Simulation summary

## amorphous SiO2 surface bearing 4.1 OH per square nanometre, etch step (*O)3SiF + HCl(g) → (*O)2SiClF + *OH (HCl breaking the Si-O back bond), Si site with initial d(Si–F) = 1.58 Å and d(Si–O) = 1.60, 1.61, 1.63 Å, 1.45 nm² supercell
r2SCAN+rVV10 results
remark: this method missed its lab check on barriers; one patch of a glass that a learned potential made; one site of one small amorphous model; the reference surface relaxed to a lower form; the surface is metastable, as it has a lower form
E(TS) − E(adsorbed state): 1.32 eV
transition-state energy relative to the separated reactants: 0.98 eV
backward reaction barrier: 1.68 eV

## the reaction HCl* + O* → OH* + Cl* on Al/Ni-terminated NiAl(110)
RPBE//rev-vdW-DF2 results
remark: not checked against measurements
energy change of the surface reaction, each species adsorbed on its own: -0.48 eV

## clean Cu(111), reaction Hf(MeCp)2Me(OMe) → C14H19HfO* + H* (by C-H scission; Hf(MeCp)2Me(OMe) = methoxo(methyl)bis(methylcyclopentadienyl)hafnium), lateral cell area 1.48 nm², under 10 Pa of gas
transition-state theory on rev-vdW-DF2//r2SCAN+rVV10 results
remark: this method missed its lab check on sticking probabilities
Arrhenius activation energy for reaction from the adsorbed state (250 °C): 1.20 eV
base-10 logarithm of the unimolecular rate constant from the adsorbed state in s⁻¹ at 250 °C: -0.7
common logarithm of the rate coefficient for the reverse process (per second) at 250 °C: 4.1
base-10 logarithm of the reactive sticking coefficient, 250 °C: -10.9

## thermal ALD of Rh on Rh(111) from Rh(Me-amd)(CO)2, then NH3, then H2, doses: 10 Pa for 2 s then 100 Pa for 10 s then 100 Pa for 10 s, with 5 s purges, Me-amd: N,N'-dimethylacetamidinate
a mean-field microkinetic model on rev-vdW-DF2 (worse than guessing on published processes) results
remark: this model missed its lab check; the model has no sink for the precursor's carbon, so any that stays limits growth; no sign that the precursor is stable; rests on which adsorbates are assumed to crowd each other; the precursor may go on decomposing, so the real window may end far lower; the film may be impure
ALD window upper limit (scan range 50–400 °C): 300 °C

## hydroxylated m-HfO2(-111) with terminal and bridging OH coverages of 2.3 and 2.3 nm⁻², surface Hf atom (bonded to 6 O, and to 2 F of the adsorbate; 2.0 Å below the adsorbate-free surface's top heavy atom) beside the adsorbed product of the step O-MoF5* + H2O → O-MoF4(OH)* + HF (earlier: MoF6 binds at O-H and loses F as HF), 0.76 nm⁻² coverage
PBEsol ΔSCF on r2SCAN+rVV10 geometries results
remark: its lab check passed, but had no case like this; its calibration, in a metal, may not carry over; the product may have lower forms; less sure for a transition metal in a compound
Hf 4f7/2 core ionization energy (relative to the vacuum level of the surface with no adsorbate, calibrated using one experimental peak): 21.31 eV

## clean Si(001)-2×1, band of the As-H stretch of AsH2 bonded to Si (the lower in wavenumber of 2 such; one mode per cell) at the reacting site after the step AsH3(g) → AsH2* + H* (at the two atoms of one dimer (bare Si and bare Ge)), 2.4 nm² cell
rev-vdW-DF2 results
remark: the product may have lower forms
band position (harmonic approximation): 2009 1/cm

## α-AlF3 [#167], Sn substitutional on Al, chemical potentials referenced to the elemental phases
rev-vdW-DF2 with HSE06 band edges results
remark: not checked against measurements
E_form (EF at midgap): 5.96 eV
thermodynamically stable charge state at EF = E_VBM + Eg/2: 1 e

## Ta [#229], hop of a single Pd impurity into an adjacent Ta vacancy, d = 2.86 Å, Δ(x, y, z) = (0.5, 0.5, 0.5) in fractional coordinates
RPBE results
remark: not checked against measurements
saddle-point energy relative to the initial state: 0.98 eV